{"formula": "gas-phase abstraction WH2Cp2 + O → WHCp2 + OH", "xc": "ωB97X-D3(BJ)", "charge on W in the first product from Hirshfeld population analysis [e]": 0.20, "new O–H bond length in the second product [Å]": 0.98, "Mayer bond order (MBO) of the newly formed O–H bond in the second product": 0.99, "q_Hirshfeld(O) in product 2 [e]": -0.17}